WPtNi (100) surface [I4mm], 4.1 Å film
functional: PBEsol
surface energy: 2.97 J/m²

InAl2As2Sb [I-4m2]
functional: r²SCAN
hole mass (harmonic mean over directions): 0.182 m_e

KAgF4 (potassium tetrafluoroargentate) [I4/mcm], O replacing F (OF), 12.5% O
functional: PBEsol+SOC
net spin moment of the cell: 0.998 μB
largest spin moment on one atom: 0.737 μB
largest orbital moment on one atom, in size: 0.021 μB

K4Ag2Au2SeS3 [Imm2]
functional: r²SCAN
transverse speed of sound in a polycrystal: 1.944 km/s
elastic Debye temperature: 218.6 K

Ca8Mg2Rh [C2/m]
functional: PET-MAD-S 1.6 (machine-learned potential)
energy of formation: -0.11 eV per atom

beta′-Mg9Si5, Sb replacing Si (SbSi) (site 1 of 3), 1 in 10
functional: r2SCAN+SOC
density of states within about 0.4 eV of the Fermi level: 0.154 states/eV per atom

TaWCr2 (110) surface [Fm-3m], 6.4 Å film
functional: HSE06
density of states within about 0.2 eV of the Fermi level: 0.830 states/eV per atom

Fe3Co5 [P4mm], Cr replacing Fe (CrFe) (site 1 of 3), 1 in 12
functional: r2SCAN+rVV10
density of states within about 0.4 eV of the Fermi level: 0.680 states/eV per atom
spin polarisation near the Fermi level: -51.71 %
net spin moment of the cell: 71.41 μB
largest spin moment on one atom: 3.056 μB